crystal, system, functional, remark, result
Ga_Si near the SiO₂/Al₀.₂₅Ga₀.₇₅N polar-face interfaces, "within amorphous SiO₂, 2.3 Å from interface 1 (Al₀.₂₅Ga₀.₇₅N (0001), metal face, against SiO₂), 4 O neighbours at the site", HISS, one site in one model; a metastable level in HSE06; includes a wider rearrangement of the stack; involves a charge at which the stack's own anions bond to each other; not converged with the cell's size; the same calculation in HSE06 missed its lab check, "ε(+1/0) − E_VBM, Al₀.₂₅Ga₀.₇₅N 0.91 eV"
an Al vacancy near the interface of Si3N4 on the polar faces of Al0.25Ga0.75N, "5.8 Å into the Al0.25Ga0.75N from interface 1, the metal face, (0001), of Al0.25Ga0.75N against Si3N4, at a site bonded to 4 N", r²SCAN, one site in one model; not converged with the cell's size; the same calculation in HSE06 missed its lab check, "ε(-2/-3) − E_VBM, Al₀.₂₅Ga₀.₇₅N 1.66 eV"